First-principles data

ZnPd₉Ti₂ (space group P4/mmm, No. 123) was studied in r2SCAN meta-GGA (remark: metallic, and in good metals electrons carry most of the heat), where its bulk over shear modulus equals 2.66, its longitudinal sound speed equals 5.11 km/s, its transverse sound speed equals 2.56 km/s, its mean sound speed equals 2.87 km/s, its Debye temperature equals 349 K and its minimum lattice thermal conductivity equals 0.95 W/(m K). Within r2SCAN meta-GGA, Al₆Sr₂Ba (space group P6/mmm, No. 191) is found to have a wavelength (dip in reflectance) of 590 nm and a reflectance (dip in reflectance) of 28 %. Within r2SCAN meta-GGA, AlCo₃Y₂Ge₄ (space group P4̄m2, No. 115) is found to have a magnetisation of 0.092 T and a spin polarisation at Fermi level of -20 %. Pt₉MoSc₂ (space group P4/mmm, No. 123) was studied in r2SCAN meta-GGA, where its computed band gap equals 0.0 eV. Within r2SCAN meta-GGA, CaSr₃Ge₂ (space group Ibam, No. 72) is found to have a volume of 34 Å³ per atom. Al₃AgSc₃Si₂ (space group P6̄2m, No. 189) was studied in r2SCAN meta-GGA, where its elastic constant (C11) equals 161 GPa, its elastic constant (C12) equals 73.9 GPa, its elastic constant (C13) equals 71.0 GPa, its elastic constant (C33) equals 177 GPa and its elastic constant (C44) equals 82.8 GPa. Pd₃SbAs (space group C2/m, No. 12) was studied in r2SCAN meta-GGA, where its interband ε2 (3 eV) equals 10 and its interband ε2 (5 eV) equals 7.5. ZnPtCoHf (space group F4̄3m, No. 216) was studied in r2SCAN meta-GGA, where its states at the Fermi level equals 0.28 per eV per atom. Y2InSn (space group P21/m) was studied in r2SCAN meta-GGA, where its unscreened plasma energy of free electrons equals 3.30 eV, its least unscreened plasma energy over polarisations equals 2.12 eV, its lowest plasmon equals 12.86 eV, its sunlight absorbed by an opaque piece equals 54 %, its daylight through a 10 nm film equals 33 % and its width of hyperbolic range equals 0.00 eV. Within r2SCAN+rVV10, RhGdBr₆ (space group C2, No. 5) is found to have an energy above hull of 48 meV/atom, a cohesive energy of 3.67 eV/atom and a density of 5.15 g/cm³. Within r2SCAN meta-GGA, InCo₂MnC (space group P4/mmm, No. 123) is found to have an elastic constant (C11) of 263 GPa, an elastic constant (C12) of 112 GPa, an elastic constant (C13) of 56.0 GPa, an elastic constant (C33) of 278 GPa, an elastic constant (C44) of 65.5 GPa and an elastic constant (C66) of 83.5 GPa. cesium cadmium phosphate (space group P2₁, No. 4) was studied in r2SCAN meta-GGA, where its bulk over shear modulus equals 2.27, its longitudinal sound speed equals 3.28 km/s, its transverse sound speed equals 1.73 km/s, its mean sound speed equals 1.93 km/s, its Debye temperature equals 221 K and its minimum lattice thermal conductivity equals 0.55 W/(m K). C₁₃H₁₂Cl₂O₆Zn (space group P1̄, No. 2) was studied in r2SCAN+rVV10, where its electrons per atom (filled shells, O 2p) equals 4.5, its band centre from the valence band top (filled shells, O 2p) equals -4.66 eV, its electrons per atom (filled shells, Cl 3p) equals 5.1 and its band centre from the valence band top (filled shells, Cl 3p) equals -3.66 eV. Within r2SCAN meta-GGA, AlZn₂LaGe (space group P4/nmm, No. 129) is found to have a reflectance (450 nm) of 54 %, a reflectance (550 nm) of 54 %, a reflectance (633 nm) of 54 % and a reflectance (650 nm) of 54 %. Zn₄Au₂Zr₃ (space group C2/m, No. 12) was studied in r2SCAN meta-GGA, where its mean Bader charge (Zr) equals 1.38 e, its mean Bader charge (Au) equals -1.49 e and its mean Bader charge (Zn) equals -0.29 e. Experimentally, Cu3(AsO4)2 (P21/c) has a formation enthalpy of -1522.6 kJ/mol, or -1.2139 eV/atom (298 K). Within r2SCAN meta-GGA, Cu3(AsO4)2 (space group P-1) is found to have a formation energy of -1.1 eV per atom. Within r2SCAN+rVV10, MnBeRb₂S₄ (space group Fddd, No. 70) is found to have a formation energy of -1.1 eV per atom. Co₂Pr₅B₆ (space group R3̄m, No. 166) was studied in r2SCAN meta-GGA, where its bulk modulus equals 88 GPa. Within r2SCAN meta-GGA, Bi₂Ba₂O₇ (space group Imma, No. 74) is found to have a mean Bader basin volume (Ba) of 23.9 Å³, a mean Bader basin volume (Bi) of 13.1 Å³ and a mean Bader basin volume (O) of 15.2 Å³. Within r2SCAN meta-GGA, Rh₃PbRb₂F₁₂ (space group R3̄m, No. 166) is found to have a states at Fermi level with spin-orbit coupling of 0.22 per eV per atom. Within r2SCAN meta-GGA, NaPtPb2 (space group Cmcm) is found to have a field gradient Vzz (Na) of -0.99 ×10²¹ V/m², a field gradient's asymmetry (Na) of 0.71, a quadrupole coupling size (Na) of 2.49 MHz, a highest NQR line (Na) of 1.34 MHz, a field gradient Vzz (Pb) of 18.9 ×10²¹ V/m² and a field gradient's asymmetry (Pb) of 0.34. Within r2SCAN meta-GGA, Ru₅Si₃ (space group P6₃/mcm, No. 193) is found to have a resistivity times mean free path along worst axis of 40.5 ×10⁻¹⁶ Ω m². Within r2SCAN+rVV10, C₄H₂F₂N₂O₃ (space group P2₁2₁2₁, No. 19) is found to have a distance to the next valence band of 0.00 eV. Within r2SCAN meta-GGA, Ga₆Mg₂La (space group Immm, No. 71) is found to have an elastic constant (C11) of 109 GPa, an elastic constant (C12) of 38.0 GPa, an elastic constant (C13) of 36.9 GPa, an elastic constant (C22) of 119 GPa, an elastic constant (C23) of 31.8 GPa and an elastic constant (C33) of 137 GPa.